Computed values

* BaSrHgSn (F-43m): hybrid DFT (HSE06) calculated smallest valence-to-conduction band separation at the same k-point 0.70 eV, calculated fundamental gap including spin–orbit effects 0.22 eV, calculated direct gap Eg,dir with spin-orbit coupling included 0.27 eV
* monoclinic (H₃O)UVO₆ (P2₁/c): r2SCAN+rVV10 calculated smallest valence-to-conduction band separation at the same k-point 2.42 eV, calculated fundamental gap including spin–orbit effects 2.10 eV